First-principles data

At the rev-vdW-DF2//r2SCAN+rVV10 level, a neutral Bi atom on Ge's site in clean Ge(001)-2x1 (1.28 nm² slab cell) (remark: r2SCAN+rVV10 missed its lab check) shows a segregation energy from layer 9 to layer 2, negative if favorable of -0.64 eV, a ΔE(9→3) between dimer rows, negative when favorable of -0.40 eV, an energy change on moving the atom from the ninth to the third layer, beneath a dimer row of -0.40 eV, a layer-9-to-layer-4 segregation energy, inter-row position, negative values favour segregation of -0.34 eV, an E_seg, 9th → 4th layer, under a dimer row (negative if favorable) of -0.29 eV and a sixth-layer segregation energy, referenced to the ninth layer, negative if favourable of -0.15 eV.
According to RPBE//r2SCAN+rVV10, a neutral Ga atom on Si's site in clean Si(001)-(2×1) under +3.0% biaxial strain (2.51 nm² slab cell) (remark: r2SCAN+rVV10 missed its lab check; a bare dimer is flat rather than buckled in some state; a structure isn't fully relaxed; its electronic state is in doubt; on this stretched face a flat dimer may be lower; the reference has a trapped carrier, so it depends on that one's depth) has a segregation energy from layer 9 to layer 2, negative if favorable of -0.62 eV.
At the RPBE//r2SCAN+rVV10 level, a neutral Bi atom on Si's site in H-saturated Si(001)-(2×1) with in-plane strain εxx = εyy = −3.0% (periodic cell with a 2.22 nm² cross section) (remark: r2SCAN+rVV10 missed its lab check; a state is metallic, and so sensitive to the k-mesh) shows an E_seg from layer 9 to layer 2, negative if favourable of -0.18 eV, a layer-9-to-layer-3 segregation energy at a between-row site, negative for favourable segregation of -0.10 eV, an E_seg(9→3, under a dimer row), negative if favourable of 0.04 eV, an E(layer 4, between dimer rows) − E(layer 9), negative if favorable of -0.14 eV, an energy to move the atom from the ninth to the fourth atomic layer below a dimer row, negative if favourable of 0.16 eV and a segregation energy, ninth to sixth atomic layer, negative values favorable of 0 eV.
According to ωB97M-V//r2SCAN+rVV10, a neutral Si atom on C's site in clean diamond(001)-(2×1) surface (1.01 nm² slab cell) (remark: r2SCAN+rVV10 missed its lab check; its electronic state is in doubt) has a segregation energy from layer 9 to layer 2, negative if favorable of -2.46 eV, a ΔE(9→3) between dimer rows, negative when favorable of -2.15 eV, a layer-9-to-layer-4 segregation energy, inter-row position, negative values favour segregation of -1.53 eV and a sixth-layer segregation energy, referenced to the ninth layer, negative if favourable of -0.07 eV.
According to RPBE//r2SCAN+rVV10, a neutral Sb atom on Ge's site in clean Ge(001)-(2×1) under −3.0% biaxial strain (1.20 nm² slab cell) (remark: r2SCAN+rVV10 missed its lab check; the reference has a trapped carrier, so it depends on that one's depth) has a segregation energy from layer 9 to layer 2, negative if favorable of -1.12 eV, a ΔE(9→3) between dimer rows, negative when favorable of -0.41 eV, an energy change on moving the atom from the ninth to the third layer, beneath a dimer row of -0.47 eV, a layer-9-to-layer-4 segregation energy, inter-row position, negative values favour segregation of -0.36 eV, an E_seg, 9th → 4th layer, under a dimer row (negative if favorable) of -0.30 eV and a sixth-layer segregation energy, referenced to the ninth layer, negative if favourable of -0.19 eV.
According to RPBE//r2SCAN+rVV10, a neutral In atom on Si's site in otherwise bare Si(001)-2×1 surface with a full top layer of As atoms (2.36 nm² slab cell) (remark: r2SCAN+rVV10 missed its lab check) has a segregation energy from layer 9 to layer 2, negative if favorable of -0.80 eV, a ΔE(9→3) between dimer rows, negative when favorable of -0.57 eV, a layer-9-to-layer-4 segregation energy, inter-row position, negative values favour segregation of -0.35 eV, an E_seg, 9th → 4th layer, under a dimer row (negative if favorable) of 0.29 eV and a sixth-layer segregation energy, referenced to the ninth layer, negative if favourable of -0.04 eV.
According to rev-vdW-DF2//r2SCAN+rVV10, a neutral Te atom on Ge's site in clean Ge(001)-2×1 (1.28 nm² cell) (remark: r2SCAN+rVV10 missed its lab check; may include the trapping of the dopant's carrier) has a segregation energy from layer 9 to layer 2, negative if favorable of -1.48 eV, an energy change on moving the atom from the ninth to the third layer, beneath a dimer row of -0.97 eV, a layer-9-to-layer-4 segregation energy, inter-row position, negative values favour segregation of -0.57 eV and a sixth-layer segregation energy, referenced to the ninth layer, negative if favourable of -0.29 eV.